Simulation summary

hexagonal Cu2La [P6/mmm, no. 191] by DFT (r2SCAN) => E_form -0.20 eV per atom
tetragonal KCmS4 [P4/nbm, no. 125] by DFT (r2SCAN) => E_form -1.38 eV per atom
rhombohedral VCr3MgS8 [R3m, no. 160] by DFT (r2SCAN) => E_form -1.07 eV per atom
monoclinic MnCoO3 [C2/m, no. 12] by r2SCAN+U => E_form -1.59 eV per atom
orthorhombic InY2La [Immm, no. 71] by DFT (r2SCAN) => E_form -0.30 eV per atom
monoclinic CsInH2P2O8 [P21/c, no. 14] by DFT (r2SCAN) => E_form -2.11 eV per atom
orthorhombic FeZr3Sc [Pnma, no. 62] by DFT (r2SCAN) => E_form 0.06 eV per atom
orthorhombic amminetrihydridoboron (NH3BH3) [Cmc21, no. 36] by r2SCAN+rVV10 => E_form -0.31 eV per atom
orthorhombic Os2Cs4OCl10 [Pbca, no. 61] by r2SCAN+rVV10 => E_form -1.59 eV per atom
monoclinic C15H9BrCl2O [P21, no. 4] by r2SCAN+rVV10 => E_form -0.04 eV per atom
EuY2S3 [P-3m1] by DFT (r2SCAN) => E_form -2.34 eV per atom
Rb2TlNbS4 [I-4] by r2SCAN+rVV10 => E_form -1.15 eV per atom